Simulation summary

[GGA-PBEsol] Nb4C2PS (P-6m2), neutral C vacancy, under +2.4% of biaxial strain in the (0001) plane, 32-atom cell, from the pure elements (remark: doubtful: it includes the strain energy of another functional's geometry): formation energy = 1.57 eV